1. β-Ga2O3, Bi_Ga, Ga site (6 × O, 1.94–2.07 Å), q = 0: r2SCAN meta-GGA mean net Bader charge of 2 gallium atoms located 3.3 Å from the center of the defect (algebraically higher of 2 site types there) 2.00 e, mean Bader charge on 2 Ga atoms at 3.4 Å from the defect centre 1.90 e, mean Bader charge on 2 O atoms at 3.5 Å from the defect centre -1.30 e, Bader effective charge of an individual Ga atom at a distance of 4.5 Å from the defect center 1.99 e
2. single Ga adatom on freestanding graphene with a divacancy passivated by 4 H atoms, one per edge atom, as adsorbed: r²SCAN+rVV10 atoms-in-molecules (AIM) charge on Ga 0.53 e, Hirshfeld atomic spin moment, Ga 0.15 Bohr magnetons, total magnetization 1 Bohr magnetons, shortest Ga-C distance 2.41 Å
3. bare amorphous InGaZnO4, Ga atom (bonded to 3 Cl, and to 2 O of the surface) of intact adsorbed GaCl3, coverage 0.86 per nm²: r²SCAN on r²SCAN+rVV10 geometries (remark: one small patch, and a learned potential made the glass; partly dissociated, with a bond stretched by over 18%) initial-state Bader charge of Ga (no core hole) 1.75 e, QTAIM charge of Ga in the presence of the core hole, including the hole's charge 2.05 e, Bader electrons gained by the adsorbate upon core-hole creation (overestimates the charge transfer) 0.31
4. clean (110) surface of molybdenum, Ga atom (bonded to 3 C, and to 3 Mo of the surface) of intact adsorbed GaMe3, θ = 0.89 nm⁻²: r²SCAN on r²SCAN+rVV10 geometries (remark: at best metastable, as a reacted form is lower) initial-state Bader charge of Ga (no core hole) 0.84 e, QTAIM charge of Ga in the presence of the core hole, including the hole's charge 0.88 e, Bader electrons gained by the adsorbate upon core-hole creation (overestimates the charge transfer) 0.81
5. Al (Fm-3m), decohesion at a (111) layer of gallium atoms substituting for aluminum, Γ_Ga = 3.63 nm⁻² (1 per 4 primitive 2D cells), cell charge q = 0, cleavage between atomic planes spaced by 2.30 Å, pre-cleavage state with Ga in the host: r2SCAN meta-GGA partial charge on gallium from Bader analysis -0.89 e, minimum Ga-Al distance 2.82 Å, dilation normal to the plane of the sheet 0.02 Å
6. Cu (Fm-3m), decohesion at a (111) layer of gallium atoms substituting for copper, 4.52 Ga atoms/nm² (1 per 4 primitive surface cells), charge-neutral supercell, cleaved between atomic layers 2.06 Å apart, Ga on the relaxed cleavage surface: r2SCAN meta-GGA partial charge on gallium from Bader analysis 0.20 e, minimum Ga-Cu distance 2.532 Å, height h_Ga above the highest host surface atom 0.16 Å
7. GaN, F_N–P_N pair, charge 0, atom: Ga with 2 N at 1.98 to 1.99 Å, 1 P at 2.28 Å, 1 Ga at 2.51 Å and 1 F at 2.56 Å, 2.3 Å from the defect: r2SCAN meta-GGA ground-state partial charge on gallium from Bader analysis 0.91 e, defect-induced change in the Bader charge on gallium -0.70 e
8. Ru (P63/mmc), Ga replacing Ru at the peak of the γ-surface path for a 1/3[-12-10] displacement on (10-10): r2SCAN meta-GGA net atomic charge of Ga from Bader analysis, site nearest the fault plane 0.42 e, nearest-neighbour distance of Ga at the site closest to the fault plane 2.546 Å, Bader charge of Ga far from the fault 0.43 e, d_NN(Ga) far from the fault 2.667 Å, ΔV_rel at a site remote from the fault plane 0.9 Å^3
9. ZnO, Ga_Zn–Na_Zn pair, charge 0, atom: Ga with 4 O at 1.83 to 1.88 Å, part of the defect: r2SCAN meta-GGA ground-state partial charge on gallium from Bader analysis 1.86 e
10. Nb (Im-3m), Ga_Nb at the (112) CTB, translated along the interface relative to the ideal geometry: r2SCAN meta-GGA net atomic charge of Ga from Bader analysis, site nearest the fault plane -0.84 e, nearest-neighbour distance of Ga at the site closest to the fault plane 2.819 Å, Bader charge of Ga far from the fault -0.86 e, d_NN(Ga) far from the fault 2.862 Å, ΔV_rel at a site remote from the fault plane -3.3 Å^3
11. clean C54-TiSi2(001) slab, Ga atom (bonded to 3 C, and to Si and Ti of the surface) of intact adsorbed GaEt3, θ = 0.64 nm⁻²: r²SCAN on r²SCAN+rVV10 geometries (remark: the thin slab distorts; the surface is metastable, as it has a lower form; at best metastable, as a reacted form is lower) initial-state Bader charge of Ga (no core hole) 0.98 e, QTAIM charge of Ga in the presence of the core hole, including the hole's charge 0.97 e, Bader electrons gained by the adsorbate upon core-hole creation (overestimates the charge transfer) 0.80
12. bare AlN(10-10), Ga atom (in CH3Ga; bonded to C, and to 2 N and Al of the surface) of reacted GaMe3 (split into CH3Ga (on Al and N) and 2 × CH3 (on Al)), coverage 1.08 per nm²: r²SCAN on r²SCAN+rVV10 geometries (remark: other products may be lower) initial-state Bader charge of Ga (no core hole) 1.40 e, QTAIM charge of Ga in the presence of the core hole, including the hole's charge 1.62 e, Bader electrons gained by the adsorbate upon core-hole creation (overestimates the charge transfer) 0.43
13. TiN(111), with a full layer of O in the places of the next N, and H on one O in three, Ga atom (bonded to 3 C, and to O of the surface) of intact adsorbed GaMe3, coverage 1.08 per nm²: r²SCAN on r²SCAN+rVV10 geometries (remark: an idealized termination; the hole is probably overscreened in this small cell) QTAIM charge of Ga in the presence of the core hole, including the hole's charge 1.64 e, Bader electrons gained by the adsorbate upon core-hole creation (overestimates the charge transfer) 0.32
14. single Ga atom on freestanding pristine monolayer 1H-NbS2, as adsorbed: rev-vdW-DF2 atoms-in-molecules (AIM) charge on Ga 0.64 e, Hirshfeld atomic spin moment, Ga 0.00 Bohr magnetons, total magnetization 0 Bohr magnetons, shortest Ga-S distance 2.69 Å, shortest Ga-Nb distance 3.47 Å
15. GaAs, Si_Ga–V_As pair, q = 0: r2SCAN meta-GGA (remark: the vacancy's electrons may be shared out unevenly) mean Bader charge on 2 Ga atoms at 2.6 Å from the defect centre 0.48 e, mean Bader charge on 3 As atoms at 3.1 Å from the defect centre -0.74 e, Bader effective charge of an individual Ga atom at a distance of 3.3 Å from the defect center 0.61 e, mean Bader charge on 2 As atoms at 3.9 Å from the defect centre -0.64 e, mean Bader charge on 4 As atoms at 4.1 Å from the defect centre -0.66 e, mean Bader charge on 2 Ga atoms at 4.1 Å from the defect centre 0.66 e
16. Ga interstitial in carbon-doped oxide (SiCOH) with CH3:Si = 2:3, total cell charge +2, mean over cells of the lowest-energy site: r2SCAN meta-GGA (remark: the glass is a bond-switching model) atoms-in-molecules (AIM) charge on Ga 1.41 e, total magnetization 1 Bohr magnetons
17. Ga (single atom) / free-standing pristine 1L 1T-TiS2, as adsorbed: r²SCAN+rVV10 atoms-in-molecules (AIM) charge on Ga 0.72 e, Hirshfeld atomic spin moment, Ga 0.00 Bohr magnetons, total magnetization 0 Bohr magnetons, shortest Ga-S distance 2.61 Å
18. CuAu-type In0.5Ga0.5As, As_In, In and Ga in alternate (001) planes (the real alloy is mostly random), charge +2, atom: Ga with 4 As at 2.45 to 2.57 Å, 4.2 Å from the defect: r2SCAN meta-GGA ground-state partial charge on gallium from Bader analysis 0.67 e, defect-induced change in the Bader charge on gallium -0.01 e
19. CoSi2(111) (bare, Si-Co-Si termination), Ga atom (in C4H10Ga; bonded to 2 C, and to Co and Si of the surface) of reacted GaEt3 (split into C4H10Ga (on Co and Si) and C2H5 (on Si)), θ = 0.91 nm⁻²: r²SCAN on r²SCAN+rVV10 geometries (remark: other products may be lower) initial-state Bader charge of Ga (no core hole) 0.93 e, QTAIM charge of Ga in the presence of the core hole, including the hole's charge 0.87 e, Bader electrons gained by the adsorbate upon core-hole creation (overestimates the charge transfer) 0.92
20. Ga (single atom) / free-standing pristine 1L 1T-HfS2, as adsorbed: r²SCAN+rVV10 atoms-in-molecules (AIM) charge on Ga 0.70 e, shortest Ga-S distance 2.67 Å
21. amorphous BN (sp²-bonded) containing one interstitial Ga atom, total cell charge +1, mean over cells of the lowest-energy site: r2SCAN meta-GGA (remark: the glass is a bond-switching model) atoms-in-molecules (AIM) charge on Ga 0.93 e, total magnetization 0 Bohr magnetons
22. single Ga atom on freestanding pristine monolayer 1H-MoSe2, as adsorbed: r²SCAN+rVV10 atoms-in-molecules (AIM) charge on Ga 0.59 e, shortest Ga-Se distance 2.74 Å
23. bare NiAl (110) substrate, Ga atom (in Cl2Ga; bonded to 2 Cl, and to 2 Ni of the surface) of reacted GaCl3 (split into Cl2Ga (on Al and Ni) and Cl (on Al and Ni)), θ = 1.08 nm⁻²: r²SCAN on r²SCAN+rVV10 geometries (remark: other products may be lower) initial-state Bader charge of Ga (no core hole) 0.85 e, QTAIM charge of Ga in the presence of the core hole, including the hole's charge 0.79 e, Bader electrons gained by the adsorbate upon core-hole creation (overestimates the charge transfer) 0.99
24. amorphous Ta4N5 with one added Ga atom, geometry-optimized from the largest cavities, site average: r2SCAN meta-GGA (remark: a learned potential made the glass) QTAIM charge of Ga at the saddle point of the hop with the smallest migration barrier 0.66 e, V_Bader(Ga) at the lowest-barrier saddle point 13.7 Å^3, magnetic moment of Ga at the saddle point of the lowest-barrier hop 0.0 Bohr magnetons, distance between Ga and the closest neighboring atom at the saddle point of the lowest-barrier jump 1.99 Å
25. Ir (Fm-3m), Ga substituting for Ir at an intrinsic stacking fault (ISF) on (111): r2SCAN meta-GGA net atomic charge of Ga from Bader analysis, site nearest the fault plane 0.93 e, nearest-neighbour distance of Ga at the site closest to the fault plane 2.714 Å, Bader charge of Ga far from the fault 0.93 e, d_NN(Ga) far from the fault 2.715 Å, ΔV_rel at a site remote from the fault plane -0.1 Å^3
26. GaP, H_i, q = -1: r2SCAN meta-GGA Bader effective charge of an individual Ga atom at a distance of 1.7 Å from the defect center 0.88 e, mean Bader charge on 3 Ga atoms at 2.4 Å from the defect centre 0.83 e, mean Bader charge on 6 P atoms at 2.8 Å from the defect centre -0.79 e, Bader effective charge of an individual P atom at a distance of 4.4 Å from the defect center -0.79 e, mean Bader charge on 4 Ga atoms at 4.5 Å from the defect centre 0.80 e
27. isolated Ga atom on defective free-standing ML GaS (one V_S, upper face), deposited from above, final relaxed position: r²SCAN+rVV10 atoms-in-molecules (AIM) charge on Ga 0.32 e, Hirshfeld atomic spin moment, Ga 0.24 Bohr magnetons, total magnetization 1 Bohr magnetons, shortest Ga-Ga distance 2.82 Å
28. single Ga impurity atom in fluorosilicate glass (FSG) (SiOF) with 7% F, total cell charge +3, mean over cells of the lowest-energy site: r2SCAN meta-GGA (remark: the glass is a bond-switching model) atoms-in-molecules (AIM) charge on Ga 2.04 e, total magnetization 0 Bohr magnetons